{"formula": "ordered In0.25Ga0.25Al0.5N", "sg": "I-4", "case": "-1.2% uniaxial deformation along [100]", "xc": "r2SCAN+D3(BJ)-ATM", "computed band gap [eV]": 2.6}
{"formula": "ordered SrZr0.5Ti0.5O3", "sg": "Fm-3m", "xc": "DFT (PBE)", "computed band gap [eV]": 2.4}
{"formula": "NaSb3O9", "sg": "P6/mmm", "xc": "DFT (PBE)", "density [g/cc]": 4.602, "average nearest-neighbor distance [Å]": 2.027, "cell parameter a [Å]": 7.488, "cell length c [Å]": 3.956, "avg. NN distance at the Sb site (6 neighbors) [Å]": 1.982}
{"formula": "romarchite (SnO)", "observed": "a = 3.81 Å (tP4), density = 6.446 g/cm³ (tetragonal)", "xc": "PBE+D3(BJ)", "cell parameter a [Å]": 3.838, "cell length c [Å]": 4.747, "density [g/cc]": 6.397, "average nearest-neighbor distance [Å]": 2.243, "distance from oxygen to the closest atom in its first coordination shell [Å]": 2.243, "first-shell O bond distance (max.) [Å]": 2.243}
{"formula": "LaH2", "sg": "P4_2/mnm", "xc": "TPSS", "remark": "doubtful: it includes the strain energy of another functional's geometry", "E − E_fluorite [meV atom⁻¹]": 275.8}
{"formula": "half-Heusler LiMgP", "case": "+1% uniaxial deformation along [110]", "xc": "DFT (PBEsol)", "static relative permittivity": 12}
{"formula": "ordered Zr0.5Hf0.5Mo2N3", "sg": "P-3m1", "xc": "SevenNet-0 (machine-learned potential)", "remark": "without LO-TO splitting", "top zone-centre optical mode [cm^-1]": 662}
{"formula": "Mg3Bi", "sg": "Pm-3m", "case": "on the lattice of Mg3Sb", "xc": "LDA (VWN)", "near-Fermi-level density of states (DOS, window half-width ≈ 0.2 eV) [states/eV per atom]": 0.367}